{"formula": "Sr₂BaAsPO₈", "sg": "R3m, No. 160", "xc": "mBJ", "effective mass of electrons [m_0]": 0.58}
{"formula": "Nb₉AsO₂₅", "sg": "P4/n, No. 85", "case": "uniaxial strain ∥ [110]: +3%, transverse dimensions constant", "xc": "r2SCAN+rVV10", "remark": "doubtful", "effective mass of electrons [m_0]": 1.25}
{"formula": "BaTl₂Se₂O₈", "sg": "R3̄m, No. 166", "xc": "HSE06", "effective mass of electrons [m_0]": 0.90}
{"formula": "perfluoronaphthalene (C₁₀F₈)", "case": "ε_[010] = +2.4%, uniaxial", "xc": "HISS", "remark": "doubtful: the k-points may have missed a band edge, or a crossing of bands", "effective mass of electrons [m_0]": 7.96}
{"formula": "HgZn4Te5", "sg": "R3m", "case": "-1% uniaxial strain along [0001]", "xc": "r2SCAN", "effective mass of electrons [m_0]": 0.08}
{"formula": "C₅H₅NO₃S", "sg": "P2₁/c, No. 14", "case": "at a pressure of 6 GPa", "xc": "HSE06+D3", "effective mass of electrons [m_0]": 1.51}
{"formula": "MgCoC4N4Se4", "sg": "I-4", "xc": "PBEsol", "effective mass of electrons [m_0]": 2.04}
{"formula": "CaSnSb₂O₈", "sg": "C2/m, No. 12", "xc": "vdW-DF-cx", "remark": "doubtful: the gap is so narrow that the bands may be inverted", "effective mass of electrons [m_0]": 0.19}
{"formula": "Li₄CaBi₂", "sg": "R3̄m, No. 166", "xc": "PBEsol", "effective mass of electrons [m_0]": 0.32}
{"formula": "Br", "sg": "Cmce, No. 64", "xc": "rev-vdW-DF2", "remark": "doubtful", "effective mass of electrons [m_0]": 2.07}
{"formula": "CaSbO3", "sg": "C2/m", "case": "on the lattice of SrSbO3", "xc": "mTASK", "effective mass of electrons [m_0]": 0.39}
{"formula": "C2H10N2OS3W", "sg": "P21/c", "xc": "rSCAN", "effective mass of electrons [m_0]": 2.83}
{"formula": "Sc₂VPO₈", "sg": "I4̄m2, No. 119", "case": "at a pressure of 1.5 GPa", "xc": "PBEsol", "effective mass of electrons [m_0]": 1.54}
{"formula": "BaSrNb4O12", "sg": "P2/m", "case": "+1.2% biaxial strain in the (100) plane", "xc": "PBEsol", "effective mass of electrons [m_0]": 0.75}
{"formula": "Y2MnS4", "sg": "Fd-3m", "case": "+3% uniaxial strain along [001]", "xc": "PBEsol", "effective mass of electrons [m_0]": 0.23}
{"formula": "SrIn₂O₄", "sg": "Ama2, No. 40", "case": "-0.75% equibiaxial strain in (001)", "xc": "r2SCAN", "effective mass of electrons [m_0]": 0.33}